According to r2SCAN meta-GGA, MgCrPBr (Pmm2) (+3% shear strain between [010] and [001]) has a total magnetic moment per atom of 1.00 μ_B/atom.
According to DFT (PBE), thiospinel Sc₂MnS₄ (-0.8% uniaxial strain along [001]) has a total magnetic moment per atom of 0.71 μ_B/atom.
According to PBE+U, CsMnI3 (P63/mmc) (-3.6% biaxial strain in the (0001) plane, other dimensions held) has a total magnetic moment per atom of 0.00 μ_B/atom.
According to DFT (PBEsol), α-MnTe (remark: not the ground state) has a total magnetic moment per atom of 2.04 μ_B/atom.
At the DFT (PBEsol) level, MnFeNi₂ (Pmmm) (+2% biaxial strain in the (001) plane, other dimensions held) shows a total magnetic moment per atom of 0.00 μ_B/atom.
At the PBE+U level, Li₂MnF₆ (P4₂/mnm) shows a total magnetic moment per atom of 0.33 μ_B/atom.
At the DFT (PBE) level, IrCo (R3̄m) (remark: not the ground state) shows a total magnetic moment per atom of 0.84 μ_B/atom.
According to PBE+U, Gd₂Pd₂Bi (P4/mbm) has a total magnetic moment per atom of 2.95 μ_B/atom.
At the DFT (PBEsol) level, a two-dimensional crystal of VTe₂ (+1% biaxial strain in its plane) (remark: doubtful) shows a total magnetic moment per atom of 0.23 μ_B/atom.
According to DFT-LDA, MnZn₂Te₃ (Imm2) (remark: not the ground state) has a total magnetic moment per atom of 0.83 μ_B/atom.
According to DFT (PBE), TaCo₄Al (P3̄m1) (spins ferromagnetic) has a total magnetic moment per atom of 0.31 μ_B/atom.
At the DFT (PBEsol) level, Mn₂Cu₃ (C2/m) (+1% biaxial strain in the (001) plane) shows a total magnetic moment per atom of 1.30 μ_B/atom.